Computed values

optB88-vdW//rev-vdW-DF2 run on reaction Rh(C2H4)2(acac)* → Rh(C2H4)(acac)* + C2H4* on Rh(211) precovered with 7.9 O per nm², 1.78 nm² cell, acac: acetylacetonate (remark: the same calculation in rev-vdW-DF2 missed its lab check on clean surfaces' barriers; the surface itself rearranges; any barrier to entering the layer is left out; DFT didn't follow the whole path) finished: ETS − E(gas-phase reactant) = -0.75 eV
HSE06 hybrid DFT run on monoclinic ZrO2 [P2_1/c], gold-for-zirconium substitution (Au(Zr)), total spin moment of 0 μB in the -1 charge state and 1 μB in the -2 charge state (remark: the host also self-traps holes; such barriers missed their lab check, and real ones can be far lower) finished: classical h⁺ capture barrier (CCD curve crossing, q_initial = -2) = 0.94 eV, Marcus hole-capture barrier, q = -2 = 0.74 eV
HSE06-D3(BJ)//r2SCAN+rVV10 run on dimerized Si0.5Ge0.5(100)-(2×1) with all dimer atoms singly capped by hydrogen, etch step H2O2(g) → H2O (near the surface, with no covalent bond to it) + O (on a further Si and a further Si), with the surface's Si-Si parted (the first reaction of H2O2 near the Si-Ge back bond of (*Ge)2(*GeH)SiH), near the site: one Ge that starts bonded to Si at 2.39, Si at 2.40, Si at 2.44 and Ge at 2.45 Å, 1.22 nm² cell (remark: not checked against measurements; one random arrangement of the alloy) finished: adsorption energy E_ads before reaction (negative = exothermic) = -0.28 eV, energy of reaction (infinitely separated reactants to product) = -4.84 eV
B3LYP-D4/C-PCM run on first transition state for cleavage of the Ta–O bond in the Ta2O5 cluster model TaO(OH)2-OTaO(OH)2 by HF2⁻ in aqueous solution, 4 further explicit waters, etchant at 1 mol/L, a path on which the metal first binds the new group; at this point: Ta-F forms finished: length of the Ta–O bond to the leaving group = 1.968 Å, imaginary frequency (absolute value) = 69 1/cm, length of the partially formed Ta-F bond = 3.202 Å, bond angle between the attacking and departing groups = 88 degrees
PBEsol ΔSCF on r2SCAN geometries run on monoclinic HfO2, indium–silicon defect pair (In(Hf)–Si(Hf)), charge -1, atom: In with 7 O at 2.08 to 2.39 Å, part of the defect (remark: such values missed their lab check, which had only other elements) finished: In 3d binding energy minus that of indium substituting for hafnium in charge state -1 = 0.34 eV
HSE06-D3(BJ)//r2SCAN+rVV10 run on FeCl2(10-14), reaction Fe* + pyridine(g) → Fe(py)* (py = pyridine) at a top Fe atom (originally bonded to 5 Cl), 1.50 nm² cell (remark: not checked against measurements) finished: energy change on ligand uptake = -1.23 eV
HSE06 on r2SCAN geometries run on amorphous In-Ga mixed oxide with a molar In-to-Ga ratio of 1:5, Ga atom (bonded to 4 O; 3.95 Å from the defect) at an O vacancy (charge 0; the missing O was bonded to 1 In and 2 Ga; nearest metals In at 1.8 Å, Ga at 1.8 Å, Ga at 3.0 Å, Ga at 3.1 Å and Ga at 3.5 Å) (remark: such values missed their lab check; a learned potential made the glass) finished: gallium-71 quadrupolar coupling C_Q = 17.5 MHz
RPBE//r2SCAN+rVV10 run on α-cristobalite SiO2(101) with 4.9 single silanols per nm², reaction O-H* + BH3 → O-BH2* + H2 (first ligand exchange), 1.63 nm² cell (remark: not checked against measurements) finished: adsorption energy E_ads of the reactant (negative = exothermic) = -0.50 eV, E(separated products) − E(separated reactants) = -1.10 eV, energy of reaction with all products still adsorbed, relative to the isolated reactants = -1.08 eV, desorption energy of the gas-phase product = -0.03 eV
CCSD(T)//ωB97X-D3(BJ) run on gas-phase dissociative electron attachment e⁻ + Mo(NtBu)(OH) → Mo(OH)⁻ + NtBu (remark: not checked against measurements; some of this molecule's thresholds have a large triples correction) finished: thermodynamic threshold energy at 0 K = 4.39 eV
r2SCAN+rVV10 on rev-vdW-DF2 geometries run on Si(111), with one OH on each top Si atom, ordered monolayer of the silanetriol C18H40O3Si (O-H* + R-Si(OH)3 → O-Si(OH)2R* + H2O, R = octadecyl) (remark: this kind of calculation missed its lab check; the silanes aren't cross-linked) finished: surface coverage giving the lowest energy per molecule, out of 3.13 and 3.91 = 3.13 molecules/nm²
HISS run on regular Si-Si bond with added 2 H near the interface of SiO2 on relaxed Si0.5Ge0.5(001), at a depth of 0.7 Å in the Si0.5Ge0.5 from interface 2 (remark: one site in one model; not checked against measurements) finished: total binding energy with respect to 2 isolated H atoms (positive = stable), with the charge state held at 0 = 4.70 eV, binding energy of 2 H atoms with respect to free atoms, positive for bound, Fermi level at the Si0.5Ge0.5 valence-band edge = 4.70 eV, energy gained on binding 2 isolated hydrogen atoms, Fermi level at mid-gap of Si0.5Ge0.5 = 4.70 eV, energy released on binding 2 free H atoms, EF = E_CBM of Si0.5Ge0.5 = 4.70 eV
r2SCAN+rVV10 run on one Li atom on free-standing pristine monolayer MoS2 in the 1H phase, under 6% biaxial tension (remark: this method missed its lab check) finished: Eb at the lowest-energy site, relative to the free atom (positive = bound) = 2.81 eV, transition-state energy relative to the isolated atom, for passage through the sheet = 0.19 eV, most favourable site energy per Li atom relative to bulk Li = -1.18 eV, energy of the penetration transition state referenced to bulk Li = 1.81 eV
DD-PBE0 on r2SCAN geometries run on an extra Mo atom in amorphous SiOₓ with x = 1.75, charge +1, mean over cells (remark: not checked against measurements; the glass is a bond-switching model) finished: barrier for 10 Å migration out of its deepest site = 0.99 eV
DLPNO-CCSD(T)/CBS//B3LYP-D4 plus ωB97M-V/SMD solvation with no outer waters run on formation of [Pd(C3H2O4)2]²⁻ from [Pd(C3H2O4)(H2O)2] and C3H2O4²⁻ with release of 2 H2O in aqueous solution, ligand, in any protonation state: malonate (remark: the same calculation in ωB97M-V/SMD missed its lab check; the method's mean absolute error on like measurements is 9.5 log units) finished: log10 of the stability constant at 25 °C = 16.2
r2SCAN meta-GGA run on In-Ga-Zn oxide (amorphous, 1:1:2 metal atomic ratio), O atom (bonded to 1 In and 2 Ga; 2.46 Å from the defect) at interstitial H (charge -1; as H on metal; nearest metals Zn at 1.6 Å, Ga at 1.8 Å, Zn at 2.9 Å, Ga at 3.0 Å and Ga at 3.3 Å) (remark: such values missed their lab check; a learned potential made the glass; usually not the lowest form at this charge; includes a lasting rearrangement of the glass) finished: C_Q (e²qQ/h) of ¹⁷O = 6.48 MHz, electric field gradient asymmetry parameter = 0.19
PBEsol on rescaled r2SCAN geometries run on MoN [Pnma], Br trapped at a vacancy of Mo, Br next to 5 Mo and 6 N, host N displaced off the lattice sites, including the vacancy's formation, Br taken from HBr with release of H2, removed Mo referred to the pure element (remark: not checked against measurements; the defect's cell may have distorted, which slightly raises its energy; the small cell strains the trapped impurity, raising its energy) finished: solution energy without ZPE correction = 7.23 eV, solution energy including r2SCAN zero-point energy = 7.25 eV